At the PBEsol level, Y₃Fe₂Au (#123) (remark: doubtful: the cell's symmetry or starting geometry may have kept it from a lower structure) shows a D(E) averaged from about 0.2 eV below to about 0.2 eV above E_F of 0.926 states/eV per atom, a spin polarisation of the electronic states near the Fermi level of -34.37 %, a VRH shear modulus G of 25.47 GPa, a VRH Young's modulus of 66.84 GPa, a C11 of 84.89 GPa and a C12 of 22.25 GPa.
At the r²SCAN+SOC level, V₄TaC₅ (#87) shows a D(E) averaged from about 0.2 eV below to about 0.2 eV above E_F of 0.538 states/eV per atom.
At the r²SCAN level, Ba2ZnAg3Sn4 (P-4m2) (on the lattice of Ba2MgAg3Sn4) shows a D(E) averaged from about 0.2 eV below to about 0.2 eV above E_F of 0.427 states/eV per atom.
According to optB86b-vdW, In2BiS (P4/mmm) has a D(E) averaged from about 0.2 eV below to about 0.2 eV above E_F of 0.369 states/eV per atom and a mean magnitude of the group velocity on the Fermi surface of 9.015 10⁵ m/s.
According to PBEsol, Zr3Pd2NiAl3 (P-62m) has a D(E) averaged from about 0.2 eV below to about 0.2 eV above E_F of 0.471 states/eV per atom.
According to BEEF-vdW, Sc₂MnCuSi₄ (#38) ((001) in-plane biaxial strain of +1.2%) has a D(E) averaged from about 0.2 eV below to about 0.2 eV above E_F of 0.512 states/eV per atom, a strain-induced change in total energy of 3.730 meV/atom and a mean in-plane normal stress in the tension-positive convention of 3.536 GPa.
At the BLYP level, IrPt₂CoAl₄ (#65) shows a D(E) averaged from about 0.2 eV below to about 0.2 eV above E_F of 0.297 states/eV per atom.
At the revTPSS level, UWN₄ (#123) (under biaxial strain of +1.5% in the (001) plane, other dimensions fixed) shows a D(E) averaged from about 0.2 eV below to about 0.2 eV above E_F of 0.438 states/eV per atom.
According to vdW-DF2, Fe₈Zn (#139) has a D(E) averaged from about 0.2 eV below to about 0.2 eV above E_F of 1.053 states/eV per atom, a spin polarisation of the electronic states near the Fermi level of -3.72 % and a maximum local spin moment of 2.220 μ_B.
At the SCAN+rVV10 level, Nb5Ru (P4/mmm) shows a D(E) averaged from about 0.2 eV below to about 0.2 eV above E_F of 0.729 states/eV per atom.
According to MS-B86bl, Sn₂Te₃ (#166) (under biaxial strain of +3% in the (0001) plane, other dimensions fixed) has a D(E) averaged from about 0.2 eV below to about 0.2 eV above E_F of 0.484 states/eV per atom.
At the LDA level, cadmium monoxide (CdO) (#225) ((001) in-plane biaxial strain of +2%) shows a D(E) averaged from about 0.2 eV below to about 0.2 eV above E_F of 0.192 states/eV per atom and a mean magnitude of the group velocity on the Fermi surface of 2.325 10⁵ m/s.
According to HSE06, CuAl2-type dichromium boride (under 4.5 GPa) has a D(E) averaged from about 0.2 eV below to about 0.2 eV above E_F of 0.372 states/eV per atom.
At the PBEsol level, Ta₆W (#148) shows a D(E) averaged from about 0.2 eV below to about 0.2 eV above E_F of 1.108 states/eV per atom.
According to vdW-DF-C09, Rh₃IrAl₄ (#123) (under 2.5 GPa) has a D(E) averaged from about 0.2 eV below to about 0.2 eV above E_F of 0.299 states/eV per atom.
At the rVV10 level, LiSc₄Ir₂ (#166) shows a D(E) averaged from about 0.2 eV below to about 0.2 eV above E_F of 0.874 states/eV per atom.
At the PBEsol level, Cr₂PdTe₆ (#162) (under 8 GPa) shows a D(E) averaged from about 0.2 eV below to about 0.2 eV above E_F of 0.410 states/eV per atom, a spin polarisation of the electronic states near the Fermi level of 34.25 %, a maximum local spin moment of 2.481 μ_B, a MAE (positive for easy axis) of -0.166 meV/atom, a magnetocrystalline anisotropy energy density (positive for an easy axis) of -1.226 MJ/m³ and a local orbital moment on the most magnetic species of 0.017 μ_B.
At the r²SCAN level, LuYIn₆ (#123) (remark: doubtful) shows a D(E) averaged from about 0.2 eV below to about 0.2 eV above E_F of 0.384 states/eV per atom.
According to r²SCAN+SOC, Mo₄AuGeC₂ (#187) (uniaxial strain ∥ [112̄0]: -2.4%, transverse dimensions constant) has a D(E) averaged from about 0.2 eV below to about 0.2 eV above E_F of 0.538 states/eV per atom.
At the OFR2 level, Pt₇Pb (#225) shows a D(E) averaged from about 0.2 eV below to about 0.2 eV above E_F of 1.140 states/eV per atom.
At the r²SCAN level, Al₄N₂AsBi (#156) (under 10 GPa) shows a D(E) averaged from about 0.2 eV below to about 0.2 eV above E_F of 0.208 states/eV per atom.
According to r²SCAN-L, Rh₂CoAl₄ (#123) has a D(E) averaged from about 0.2 eV below to about 0.2 eV above E_F of 0.471 states/eV per atom.
At the SCAN level, CoCrF₆ (#148) shows a D(E) averaged from about 0.2 eV below to about 0.2 eV above E_F of 0.641 states/eV per atom, a spin polarisation of the electronic states near the Fermi level of -100 % and a maximum local spin moment of 3.116 μ_B.
At the PBEsol level, SrP₆ (#221) shows a D(E) averaged from about 0.2 eV below to about 0.2 eV above E_F of 0.359 states/eV per atom, a C11 of 50.47 GPa, a C12 of 32.00 GPa and a C44 of -14.85 GPa.